Simulation summary

| Formula | Space group | Case | Functional | Remark | Formation energy [eV] |
|---|---|---|---|---|---|
| monoclinic Na₃BS₃ | C2/c | neutral B monovacancy, 28-atom cell, from the pure elements | SevenNet-l3i5 (machine-learned potential) | - | 2.23 |
| tetragonal KNaLi₂S₂ | P4mm | neutral K antisite on the Na site, 24-atom cell, from the pure elements | WC | doubtful: it includes the strain energy of another functional's geometry | -0.18 |
| orthorhombic PbHfO₃ | Ima2 | neutral Pb monovacancy, 30-atom cell, from the pure elements | r2SCAN | - | 4.23 |
| orthorhombic Y₅Rh₂Pt | Fmmm | neutral Rh monovacancy, 32-atom cell, from the pure elements | PET-MAD-S 1.6 (machine-learned potential) | doubtful: it relaxed to a cell whose proportions differ from the given one's by over 8% | 2.28 |
| monoclinic In₇GaAs₇Sb | Cm | neutral As monovacancy (site 4 of 5), 32-atom cell, from the pure elements | r2SCAN | - | 2.81 |
| orthorhombic Rh₂Pt | Pnma | neutral Rh monovacancy (site 1 of 2), 24-atom cell, Rh-rich | r2SCAN+SOC | doubtful: it includes the strain energy of another functional's geometry | 1.32 |
| tetragonal Y₂IrRh | P4/mmm | neutral Ir antisite on the Rh site, 32-atom cell, from the pure elements | r2SCAN | - | 0.03 |
| monoclinic K₂MoO₃S | C2/m | neutral interstitial Mo, 28-atom cell, from the pure elements | HSE06 | - | 3.49 |
| CdZnTe2 | P3m1 | neutral Zn interstitial, 36-atom cell, from the pure elements | vdW-DF3-opt2 | doubtful: it includes the strain energy of another functional's geometry | 1.38 |
| tetragonal WMo₈ | I4/mmm | neutral O interstitial, 27-atom cell, W-rich | PBEsol | - | 0.11 |
| rhombohedral MgSn₂ | R32 | neutral Sn antisite on the Mg site, 24-atom cell, Sn-rich | MS-PBEl | doubtful: it includes the strain energy of another functional's geometry | -0.09 |
| tetragonal CdFe₂O₄ | I4₁/amd | neutral Fe monovacancy, 28-atom cell, from the pure elements | r2SCAN | doubtful | 5.10 |
| triclinic CdHg₂ZnTe₄ | P1 | neutral interstitial Te, 32-atom cell, from the pure elements | r2SCAN | - | 1.52 |
| HfZrCS | P-3m1 | neutral S-on-C antisite (next to 6 Zr), 32-atom cell, from the pure elements | r2SCAN+D3(BJ)+SOC | - | 0.21 |
| orthorhombic KB₂TaO₆ | Pmn2₁ | neutral B monovacancy, 40-atom cell, from the pure elements | r2SCAN+D3(BJ)-ATM | - | 9.30 |
| ZrTi3Fe4 | P4/mmm | neutral Ti vacancy (site 3 of 3), 32-atom cell, from the pure elements | SevenNet-l3i5 (machine-learned potential) | - | 3.53 |
| monoclinic In₆NPAs₄ | C2 | neutral As monovacancy (site 2 of 4), 36-atom cell, from the pure elements | r2SCAN | - | 2.61 |
| Cd4HgS3Te2 | Cm | neutral S vacancy (site 1 of 3), 30-atom cell, from the pure elements | r2SCAN | - | 3.00 |
| tetragonal FeAl₂B₂ | P4/mbm | neutral Al antisite on the Fe site, 40-atom cell, from the pure elements | HSE06 | doubtful: it includes the strain energy of another functional's geometry | 0.73 |
| tetragonal Nb₂Ga₃Al₃ | P4̄m2 | neutral Ga antisite on the Nb site, 32-atom cell, from the pure elements | PET-OMat-S+D3(BJ) (machine-learned potential) | - | 2.78 |
| Zr5Sb3 | P63/mcm | neutral Zr vacancy (8-fold site), 32-atom cell, Zr-rich | LDA | doubtful: it includes the strain energy of another functional's geometry | 1.55 |
| orthorhombic In₅AlP₆ | Pmm2 | neutral Al antisite on the In site (site 3 of 3), 24-atom cell, from the pure elements | HSE06 | doubtful: it includes the strain energy of another functional's geometry | -0.66 |
| hexagonal SrCu₃Ge₂ | P6₃/mmc | neutral interstitial Sr, 36-atom cell, from the pure elements | r2SCAN | - | 2.58 |
| orthorhombic MnTe₂ | Cmcm | neutral Mn antisite on the Te site, 24-atom cell, Te-rich | rVV10 | - | 1.41 |